First-principles data

According to DFT-r2SCAN, an In atom (bonded to 6 O; to 5 O without the defect; 3.61 Å from the defect) at an O vacancy (charge +2; the missing O was bonded to 3 In and 1 Zn; nearest metals Zn at 1.3 Å, In at 2.3 Å, In at 2.4 Å, In at 2.9 Å and Zn at 3.2 Å) in indium zinc oxide (amorphous, 5 In per 1 Zn) (remark: such values missed their lab check, which had only other elements; a learned potential made the glass; includes a lasting rearrangement of the glass) has a C_Q (e²qQ/h) of ¹¹⁵In of -205 MHz and an asymmetry parameter η of the electric field gradient tensor of 0.83.